First-principles data

When ordered Sr₀.₅Ca₀.₅Co₂GaB (C2) is calculated with AM05 (remark: doubtful: it includes the strain energy of another functional's geometry), the energy of mixing from SrCaCo4Ga4 and SrCaCo4B4 in the F222 structure is 109.5 meV/atom.